Calculated properties

Within PBE+D3(BJ), ordered InTe₀.₂₅Se₀.₅S₀.₂₅ in #156 is found to have a volume of 30.3 Å³/atom. ordered Cd₀.₅Zn₀.₅S₀.₅Se₀.₅ in #156 (-3.6% uniaxial strain along [0001], other dimensions held) was studied in DFT (LDA), where its uniaxial stress, positive in tension equals -4.632 GPa. InGaO₃ (indium gallium oxide) in #8 (-1.5% uniaxial strain along [010]) was studied in DFT-PBEsol, where its calculated band gap equals 1.39 eV. As measured, unstrained InGaO3 (β-Ga2O3 type, C2/m) has a band gap of 3.3 eV (approximate). Within r2SCAN+rVV10, HfFe₆Ge₆ (hafnium iron germanide) in #191 (spins alternating (0001) planes) is found to have a net moment of 0.00 μB/atom. Within PW91, Li₂SbOF₅ in #144 (+0.8% biaxial strain in the (0001) plane) is found to have a calculated band gap of 2.41 eV. Within DFT-PBEsol, CdCoTe₂ (cadmium cobalt telluride) in #160 (remark: not the ground state) is found to have a net moment of 0.44 μB/atom. Within DFT (r2SCAN), L21 ZnCo₂Ge is found to have a volume of 11.4 Å³/atom. Within PBE+U, Ba₂LuVO₆ (barium lutetium vanadium oxide) in #225 is found to have a lattice constant a of 8.241 Å.